The reaction O-H* + Ru(PhEt)(Et-chd) → O-Ru(PhEt)(Et-chd·H)* (Ru(PhEt)(Et-chd) = (1-ethyl-1,4-cyclohexadiene)(ethylbenzene)ruthenium) on OH-terminated wz-CoO(0001), 5.7 bridge-bonded OH per nm², a model for cobalt's native oxide (slab cell with a surface area of 1.40 nm²) was studied in rev-vdW-DF2//r2SCAN+rVV10 (remark: not checked against measurements; this method nearly closes the oxide's gap), where its energy of the adsorbed products relative to the separated reactants equals -0.29 eV.
The reaction O-H* + HfCl4 → O-HfCl3* + HCl on Si$_{0.5}$Ge$_{0.5}$(100) surface with each dimer's Si bearing OH and its Ge bearing H, on alternate sides of the dimer row (slab cell with a surface area of 1.22 nm²) was studied in HSE06-D3(BJ)//r2SCAN+rVV10 (remark: not checked against measurements; one random arrangement of the alloy), where its energy of the adsorbed products relative to the separated reactants equals -0.99 eV, its reaction energy between isolated reactants and isolated products equals -0.53 eV and its byproduct desorption energy, E$_{des}$ equals 0.46 eV.
Within rev-vdW-DF2//r2SCAN+rVV10, the reaction [C2H3O2]* + HfCp2Me2 → Me* + [C2H3O2]Hf(C5H5)2Me* (HfCp2Me2 = bis(cyclopentadienyl)dimethylhafnium) at a full inhibitor layer of acetic acid (bound by AcOH → C2H3O2* + ½ H2; 6.7 per nm²), less one molecule per cell, on bare Cu(111) (1.48 nm² cell) (remark: not checked against measurements) is found to have an energy of the adsorbed products relative to the separated reactants of -1.13 eV.
The reaction Ru(cymene)(chd·H)* + H2 → RuH(cymene)(chd·H)* + H* (with that H on an atom that held the fragment) on amorphous Ta$_{2}$O$_{5}$ with 4.7 OH·nm⁻² following the surface reaction O-H* + Ru(cymene)(chd) → O-Ru(cymene)(chd·H)* (slab cell with a surface area of 1.27 nm²) was studied in ωB97M-V//r2SCAN+rVV10 (remark: not checked against measurements; a product has no bond to the surface, and might desorb; one patch of a glass that a learned potential made; other bonds change too; the slab has a lower form), where its energy of the adsorbed products relative to the separated reactants equals -0.45 eV.
The reaction [C4H9S]* + AlCl3 → Cl* + [C4H9S]AlCl2* at a full inhibitor layer of butanethiol (bound by BuSH → C4H9S* + ½ H2; 6.1 per nm²) on bare W(110) (1.48 nm² cell) was studied in optB88-vdW//r2SCAN+rVV10 (remark: not checked against measurements; other bonds change too), where its energy of the adsorbed products relative to the separated reactants equals 0.45 eV and its reaction energy between isolated reactants and isolated products equals 2.25 eV.
Within optB88-vdW//r2SCAN+rVV10, the reaction Si2H6 → SiH2(SiH3)* + H* on amorphous HfO2 with 6.7 OH per nm² (1.19 nm² cell) (remark: not checked against measurements; one patch of a glass that a learned potential made; other bonds change too) is found to have a reaction energy from the separated reactants to the adsorbed products, with the surface annealed of -0.02 eV.
Within optB88-vdW//r2SCAN+rVV10, the reaction MoO2(acac)2 → C10H13MoO6* + H* (by C-H scission, on the surface's metal atoms; MoO2(acac)2 = bis(acetylacetonato)dioxomolybdenum) on pristine cubic TaN(100), distorted (slab cell with a surface area of 1.54 nm²) (remark: not checked against measurements; a structure isn't fully relaxed; its electronic state is in doubt; other bonds change too; the ideal slab's distortion is peculiar to this cell) is found to have an energy of the adsorbed products relative to the separated reactants of -7.41 eV.
The reaction Ru(tmm)(CO)3 → Ru(tmm)(CO)2* + CO* (Ru(tmm)(CO)3 = tricarbonyl(trimethylenemethane)ruthenium) at a full inhibitor layer of butylsilane (bound by SiH3(nBu) → SiC4H11* + ½ H2; 5.6 per nm²), less one molecule per cell, on clean TiN (100) facet (slab cell with a surface area of 1.78 nm²) was studied in rev-vdW-DF2//r2SCAN+rVV10 (remark: not checked against measurements), where its energy of the adsorbed products relative to the separated reactants equals 1.32 eV.
The reaction Ru(acac)2(CO)2 → Ru(acac)(CO)2* + acac* (Ru(acac)2(CO)2 = bis(acetylacetonato)dicarbonylruthenium) on hydroxylated monoclinic ZrO2(-111), with 4.5 bridging OH per nm² (1.33 nm² cell) was studied in optB88-vdW//r2SCAN+rVV10 (remark: not checked against measurements), where its reaction energy from the separated reactants to the adsorbed products, with the surface annealed equals -2.11 eV.
The reaction [C6H6N]* + Si(OH)(OtBu)3 → OH* + [C6H6N]Si(OtBu)3* (Si(OH)(OtBu)3 = tris(tert-butoxy)(hydroxy)silane) at a full inhibitor layer of aniline (bound by aniline → C6H6N* + ½ H2; 1.9 per nm²) on bare (0001) face of ruthenium (slab cell with a surface area of 1.57 nm²) was studied in optB88-vdW//r2SCAN+rVV10 (remark: not checked against measurements), where its energy of the adsorbed products relative to the separated reactants equals -0.81 eV.
The reaction C5H13O3Si* + H2O → C5H14O3Si + OH* at a full inhibitor layer of trimethoxy(propyl)silane (bound by Si(nPr)(OMe)3 + H* → SiC5H13O2* + CH4O; 2.0 per nm²) on amorphous WO$_{3}$ with 4.1 OH/nm² (model of the native oxide on W) (slab cell with a surface area of 1.46 nm²) was studied in ωB97M-V//r2SCAN+rVV10 (remark: r2SCAN+rVV10 missed its lab check on layers' densities and losses; one patch of a glass that a learned potential made), where its energy of the adsorbed products relative to the separated reactants equals -0.06 eV, its reaction energy between isolated reactants and isolated products equals 1.14 eV and its byproduct desorption energy, E$_{des}$ equals 1.20 eV.
Within rev-vdW-DF2//r2SCAN+rVV10, the reaction O-H* + MoO2Cl2 → O-MoO2Cl* + HCl on hydroxylated rutile SnO$_{2}$ (110) slab with 4.7 terminal OH/nm² and 4.7 bridging OH/nm² (slab cell with a surface area of 1.29 nm²) (remark: not checked against measurements; sensitive to the slab's thickness) is found to have an energy of the adsorbed products relative to the separated reactants of -0.30 eV, a reaction energy between isolated reactants and isolated products of -0.11 eV and a byproduct desorption energy, E$_{des}$ of 0.18 eV.
Within optB88-vdW//r2SCAN+rVV10, the reaction O-[C3H9Si]* + Hf(NMe2)4 → O-Hf(NMe2)3* + [C3H9Si]NMe2 (Hf(NMe2)4 = tetrakis(dimethylamido)hafnium) at a full inhibitor layer of (dimethylamino)trimethylsilane (bound by SiMe3(NMe2) + H* → SiC3H9* + C2H7N; 2.5 per nm²) on a-Si$_{2}$N$_{2}$O (NH$_{2}$: 1.7 nm⁻², OH: 3.4 nm⁻², NH: 3.4 nm⁻²) (slab cell with a surface area of 1.18 nm²) (remark: not checked against measurements; its edge-sharing tetrahedra may be unusually reactive; one patch of a glass that a learned potential made; the slab has a lower form) is found to have an energy of the adsorbed products relative to the separated reactants of 1.21 eV and a reaction energy between isolated reactants and isolated products of -0.31 eV.
Within rev-vdW-DF2//r2SCAN+rVV10, the reaction MoCl5 → MoCl3* + Cl* + Cl* (in which further bonds part too) on hydroxylated wurtzite ZnO(0001), with 5.6 bridging OH per nm² (1.08 nm² cell) (remark: not checked against measurements; other bonds change too; the polar slab has an unscreened field) is found to have a reaction energy from the separated reactants to the adsorbed products, with the surface annealed of -5.32 eV.
The reaction O-H* + HfCp(NMe2)3 → O-Hf(NMe2)3* + CpH (with further changes of bonds; HfCp(NMe2)3 = (cyclopentadienyl)tris(dimethylamido)hafnium) on hydroxylated α-cristobalite SiO$_{2}$(101) (4.9 single silanols/nm²) (slab cell with a surface area of 1.63 nm²) was studied in rev-vdW-DF2//r2SCAN+rVV10 (remark: not checked against measurements; other bonds change too; the gaseous product is hardly bound there), where its energy of the adsorbed products relative to the separated reactants equals -1.42 eV.
Within optB88-vdW//r2SCAN+rVV10, the reaction O-H* + HfCp(NMe2)3 → O-Hf(NMe2)3* + CpH (HfCp(NMe2)3 = (cyclopentadienyl)tris(dimethylamido)hafnium) on La$_{2}$O$_{3}$(0001) (hexagonal, hydroxylated, 10.0 OH/nm²) (slab cell with a surface area of 1.20 nm²) (remark: not checked against measurements; other bonds change too; the slab has a lower form; the surface has many forms, and lower ones may exist) is found to have an energy of the adsorbed products relative to the separated reactants of -1.49 eV, a reaction energy between isolated reactants and isolated products of -1.00 eV and a byproduct desorption energy, E$_{des}$ of 0.49 eV.